Calculated properties

Rh(CH2CHCH2)3 + O → Rh(CH2CHCH2)2 + CH2CH(CH2)O reaction with all species adsorbed on Rh(100) / r2SCAN+rVV10//rev-vdW-DF2 (remark: the same calculation in rev-vdW-DF2 missed its lab check; a bond is so stretched that an adsorbate may be little more than its pieces; the barrier may be far too high, as the path may not begin at the reactant's lowest pose; the path may not begin at the reactant's pose; DFT didn't follow the whole path) / barrier height from the separately adsorbed reactants: 1.18 eV
reaction Ru(EtCp)(dmpd)* + O* → Ru(EtCp)* + CH3C(CH2)CHC(CH3)CH2O* on Ru(0001) precovered with 5.0 O per nm², 1.59 nm² cell, dmpd: 2,4-dimethylpentadienyl / optB88-vdW//rev-vdW-DF2 (remark: the same calculation in rev-vdW-DF2 missed its lab check on clean surfaces' barriers; the path may rise further; only an estimate, as no saddle converged) / barrier height from the separately adsorbed reactants: 2.69 eV
reaction ZrCp2Cl2* + H* → ZrCp2Cl* + HCl* on Al-terminated D023-ZrAl3(110) / rev-vdW-DF2 (remark: this method missed its lab check; the path's real top is probably higher; only an estimate, as no saddle converged) / barrier height from the separately adsorbed reactants: 1.63 eV
reaction Co(iPr-amd)2* + H* → Co(iPr-amd)* + HiPr-amd* on Co/Si-terminated CoSi(100) precovered with 10.2 H per nm², 1.56 nm² cell, HiPr-amd: N,N'-diisopropylacetamidine, iPr-amd: N,N'-diisopropylacetamidinate / rev-vdW-DF2 (remark: this method missed its lab check on clean surfaces' barriers; close to its periodic image, so may depend on the cell's size; the barrier may be far too high, as the path may not begin at the reactant's lowest pose) / barrier height from the separately adsorbed reactants: 1.50 eV
the reaction Hf(NH)Br3* + H* → Hf(NH)Br2* + HBr* on Hf/N-terminated HfN(100) / r2SCAN+rVV10//rev-vdW-DF2 (remark: the same calculation in rev-vdW-DF2 missed its lab check; close to its periodic image, so may depend on the cell's size; freeing the products takes more than this barrier; the path's real top is probably higher; probably too high; only an estimate, as no saddle converged; a reactant or product has no intact minimum) / barrier height from the separately adsorbed reactants: 3.24 eV
the reaction MoOCl4* + Si* → MoOCl3* + SiCl* on Si-terminated Mo3Si(110) precovered with 8.9 Si per nm², 1.35 nm² cell / optB88-vdW//rev-vdW-DF2 (remark: the same calculation in rev-vdW-DF2 missed its lab check on clean surfaces' barriers; an adsorbed state may be short-lived; it may split as it lands; only an estimate, as no saddle converged) / barrier height from the separately adsorbed reactants: 0.12 eV
acac(ads) + CH3OH(ads) → Hacac(ads) + CH3O(ads) on Ir(100), Hacac: acetylacetone (enol), acac: acetylacetonate / RPBE//rev-vdW-DF2 (remark: close to its periodic image, so may depend on the cell's size) / barrier height from the separately adsorbed reactants: 0.89 eV
surface step SiI* + H* → HI* + Si* over Co/Si-terminated CoSi2(110) / RPBE//rev-vdW-DF2 (remark: only an estimate, as no saddle converged) / barrier height from the separately adsorbed reactants: 1.58 eV